* H-terminated Si(110) with one H per top-layer Si atom, etch step (*Si)(*SiH)2SiI + I(g) → (*SiH)2SiI2 + *Si• (I• breaking the Si-Si back bond), 1.25 nm² surface cell: RPBE//r2SCAN+rVV10 (remark: r2SCAN+rVV10 missed its lab check on barriers; semilocal DFT tends to lower or remove radicals' barriers) activation barrier (from the adsorbed state) 0.90 eV, reverse barrier 0.59 eV
* tetragonal STO (I4/mcm, no. 140), Ru_{Ti}, charge 0, spin 1, about C1 symmetry, nucleus: Ti with 6 O at 1.87 to 2.04 Å, 3.92 Å from the atom with the most spin: DD-PBE0 on HSE06 geometries (remark: hardly checked against measurements for such a metal; some of the distortion may be the host's own) isotropic ⁴⁷Ti hyperfine coupling a 0.90 MHz, axial ⁴⁷Ti hyperfine coupling b (A∥ = a + 2b) -0.06 MHz
* pristine copper (111) substrate, C atom (bonded to 3 H and C; one of 4 alike) of intact adsorbed Hf(NEtMe)4, coverage 0.67 × 10¹⁴ cm⁻²: r2SCAN+rVV10 bond length C-H 1.09 Å, bond length C-C 1.53 Å, height above the adsorbate-free surface's top heavy atom 6.8 Å
* β-Si3N4(0001) with surface densities of 6.0 nm⁻² for NH2 and 6.0 nm⁻² for NH, band of the N-H stretch of hydrogen-bonded NH bonded to two Si (one mode per cell) at the reacting site after the step N-H* + SiPh(OMe)3 → N-SiPh(OMe)2* + MeOH, cell area 1.5 nm²: rev-vdW-DF2 (remark: not checked against measurements; the product may have lower forms) infrared intensity (per cell, field normal to the surface) 69 km/mol